Computed values

PBEsol+D3(BJ) predicts that AgHS [Pmc21] has a hole mass (harmonic mean over directions) of 0.585 m_e. r²SCAN+D3(BJ) predicts that TiSHBr [R3m] has an onset of strong absorption (10 per μm) of 1.613 eV, a reflectance at 589 nm of 28.89 %, a refractive index at 589 nm of 3.257, an extinction coefficient at 589 nm of 0.448, a refractive index at 193 nm of 1.453 and an extinction coefficient at 193 nm of 1.448. PET-OMat-S+D3(BJ) (machine-learned potential) predicts that SnBiSe₃ [R3̄, No. 148] (ε_biax = -1.6% in the (0001) plane) has an energy relative to the unstrained cell of 3.573 meV/atom and a mean in-plane stress, positive in tension of -1.261 GPa. AM05 gives TaCr₂AlC₂ [P6₃/mmc, No. 194] a net moment of 0.5 μB per atom. MS1 gives Ca₃NiN₃ [Cmcm, No. 63] a computed band gap of 0.0 eV. r2SCAN gives Pb₅HgS₆ [C2/m, No. 12] (ε_biax = +1.6% in the (001) plane) a volume of 26 Å³ per atom. HSE06 gives Zr₃Rh₂PdAl₃ [P6̄2m, No. 189] a density of states within about 0.2 eV of the Fermi level of 0.346 states/eV per atom. PBEsol gives Pr₂Fe₂O₃Se₂ [I4/mmm, No. 139] (ε_biax = -1.5% in the (001) plane) a computed band gap of 0.0 eV.